DFT results

We ran HSE06 on r²SCAN+rVV10 geometries on ZnO, layered hexagonal, buckling suppressed by constraint, Mg dopant on 33.3% of cation sites (clamped to the wurtzite phase's (0001) plane at 0% biaxial strain, one quasi-random Zn32Mg16O48 cell) (remark: this method missed its lab check) and found that its calculated band gap (counting any defect levels) is 3.76 eV.

When an O atom (bonded to 3 In; to 4 In without the defect; 2.96 Å from the defect) at interstitial H (charge -1; as a hydroxyl; nearest metals In at 2.6 Å, In at 2.6 Å, Ga at 2.6 Å, In at 3.0 Å and In at 3.1 Å) in amorphous In-Ga-Zn-O (In:Ga:Zn = 2:1:1) is calculated with DFT-r2SCAN (remark: such values missed their lab check; a learned potential made the glass; it may ionize in a larger cell; metals trap two of the electrons, and in HSE06 such forms are almost never as stable as charge +1; includes a lasting rearrangement of the glass), the quadrupole coupling C_Q of ¹⁷O is 4.59 MHz and the field-gradient asymmetry η is 0.06.

We ran scalar-relativistic r²SCAN on a two-atom system of uncharged Cd and Sn in free space (lowest electronic state found, positive if the Sn end is positive) and found that its dipole moment (0.35 Å apart) is -0.91 D, its dipole moment (0.4 Å apart) is -1.02 D, its dipole moment (0.45 Å apart) is -1.19 D, its dipole moment (0.5 Å apart) is -1.54 D, its dipole moment (0.6 Å apart) is 0.60 D and its dipole moment (0.7 Å apart) is 0.56 D.

When the elementary step SiCl₃F* → SiCl₃* + F* at the Ni/Si-terminated (111) surface of NiSi is calculated with r²SCAN+rVV10//rev-vdW-DF2 (remark: not checked against measurements), the reaction energy (each species adsorbed separately) is -1.40 eV.

We ran HSE06 ΔSCF on r²SCAN+rVV10 geometries on an O atom (in C6H15O3Ti; bonded to C and Ti) of the adsorbed product of the step O-Ti(OiPr)3* + H2O → O-Ti(OH)(OiPr)2* + iPrOH (earlier: Ti(OiPr)4 binds at O-H and loses OiPr as iPrOH) on hydroxyl-covered anatase TiO₂(001) with a terminal OH density of 4.7 × 10¹⁴ cm⁻² (coverage 0.78 per nm²) (remark: not checked against measurements; the real surface's full reconstruction is left out; the product may have lower forms) and found that its core-level O 1s binding-energy shift (relative to O bonded to C and Ti in gaseous Ti(OiPr)4) is 0.08 eV.

We ran PBEsol (partly with r²SCAN force constants) + Boltzmann transport (3- and 4-phonon scattering) on BN (F-43m) (remark: only informally compared with measurements) and found that its lattice thermal conductivity at 300 K (isotopically pure) is 1850 W/(m K).

We ran r²SCAN ΔSCF on r²SCAN+rVV10 geometries on a surface Hf atom (bonded to 6 O, and to N of the adsorbate; 3.2 Å below the adsorbate-free surface's top heavy atom) beside intact adsorbed HNMe2 on a-HfO₂ with OH coverage of 6.7 nm⁻² (coverage 0.84 per nm²) (remark: its lab check passed, but had no case like this; one small patch, and a learned potential made the glass; its calibration, in a metal, may not carry over; less sure for a transition metal in a compound) and found that its core-level Hf 4f7/2 binding energy (from the vacuum level of the adsorbate-free surface, calibrated to one measured line) is 20.71 eV.

We ran DFT-HSE06 on F on Se's site in free-standing monolayer WSSe (Janus 2H) (remark: such sites, shapes and spins missed their lab check) and found that its net spin moment (charge +1) is 0.0 μB, its distance from the F atom to its nearest neighbour, W (charge +1) is 2.20 Å, its Bader charge of the F atom (charge +1) is -0.74 e, its net spin moment (charge 0) is 1 μB, its distance from the F atom to its nearest neighbour, W (charge 0) is 2.13 Å and its Bader charge of the F atom (charge 0) is -0.76 e.

We ran B3LYP-D4/C-PCM on the third transition state in the aqueous cleavage of the Si-O bond of Si(OH)3-OAs(OH)2 (a cluster model of arsenic-doped oxide) by HF with H3O⁺ (3 further explicit waters, etchant at 1 mol/L, its parts already together, associative path; at this point: H transfer) and found that its Si-O distance (bond to the leaving group) is 1.809 Å and its magnitude of the imaginary frequency is 664 cm-1.

When the gas-phase reaction HfCpCl3 + SiH(NH2)3 → HfHCl3 + Si(NH2)3(cyclo[CHCHCHCHCH]) (second reactant: a molecular model of a hydride on nitride; surface modeled: silicon nitride) is calculated with r²SCAN-D4//ωB97X-D3(BJ) (remark: not checked against measurements), the reaction enthalpy at 298 K is 184.7 kJ/mol.

When HF adsorbed on an amorphous Al₂O₃ surface carrying 7.2 F per nm² (coverage 0.90 per nm², intact) is calculated with r²SCAN+rVV10 (remark: not checked against measurements; one small patch, and a learned potential made the glass; the surface is metastable, as it has a lower form; at best metastable, as a reacted form is lower in r2SCAN+rVV10; a bond of the surface opens), the adsorption energy (negative if bound) is -1.00 eV.

When the reactant complex of the gas-phase oxidative addition Ir(C2H4)Cp + HCl → IrH(C2H4)CpCl (singlet) is calculated with ωB97X-D3(BJ), the Cl-H distance (bond that the reaction breaks) is 1.29 Å, the Cl-H Mayer bond order (bond that the reaction breaks) is 0.93, the Ir-Cl distance (bond that the reaction forms) is 2.41 Å, the Ir-Cl Mayer bond order (bond that the reaction forms) is 0.44, the Ir-H distance (bond that the reaction forms) is 3.02 Å and the Ir-H Mayer bond order (bond that the reaction forms) is 0.00.

We ran DFT-r2SCAN on interstitial C in β-Ga2O3 (C2/m) (net spin 0 μB at charge +2 and 1 μB at charge +1) (remark: one charge is never the lowest (negative U); from an extrapolated curve; such barriers missed their lab check, and real ones can be far lower) and found that its classical capture barrier from the configuration-coordinate curves (electron capture at charge +2) is 0.22 eV and its Marcus capture barrier (electron capture at charge +2) is 0.23 eV.

When C at the Σ5 (001) twist grain boundary in bcc Mo (one solute atom per 0.99 nm²) is calculated with DFT-r2SCAN (remark: this method missed its lab check), the segregation energy from an interstitial site in bulk Mo (negative if bound) (most stable site) is -2.97 eV.

When an (010)-oriented 180° domain boundary in polar orthorhombic Zr₀.₈₀₆Ti₀.₁₉₄O₂, space group Pca2_1 (with the tetragonal pattern kept and the polar layers in register, one random arrangement of 216 sites) is calculated with r²SCAN+rVV10 (remark: not checked against measurements; the walls aren't all flat), the wall energy is 76 mJ/m².

When the N_O defect in a-In-Ga-Zn-O with a cation ratio of In:Ga:Zn = 1:4:1 (at an O site originally bonded to Ga at 1.82 Å, Zn at 1.96 Å, In at 2.08 Å) is calculated with DD-PBE0 (remark: a learned potential made the glass; not checked against measurements, and a related check on crystals missed; a single hole may be bound too weakly; one site in one model), the effective correlation energy U is 0.99 eV.